Calculated properties

Aluminum substituting for gallium in GaInO3 (R3c) (substituted fraction x = 1/8) was studied in DFT (PBEsol), where its lattice constant a equals 5.253 Å, its lattice constant c equals 13.76 Å, its mean distance from the doped site to its 6 nearest neighbours equals 1.959 Å and its change in volume per atom equals -0.872 %.
An isolated sheet of GaIn2Al3Te2Se4 was studied in DFT-LDA (remark: doubtful), where its ionization energy equals 6.02 eV.